{"formula": "Y2BrF5", "sg": "P-3", "xc": "r²SCAN", "shear modulus G [GPa]": 19, "Young's modulus [GPa]": 49}
{"formula": "LiSiS", "sg": "P-3m1", "xc": "r²SCAN", "formation enthalpy [eV/atom]": -0.91}
{"formula": "−1%-strained surface terminated by HO–Si–CH2–Si(NH)–NH2 dimers", "xc": "PBE", "steric and strain contribution to the energy [eV per dimer]": 1.19, "IE [eV]": 3.71}
{"formula": "AcTe", "sg": "Pm-3m", "case": "(111) surface", "xc": "r²SCAN+rVV10", "surface energy [J m-2]": 0.86}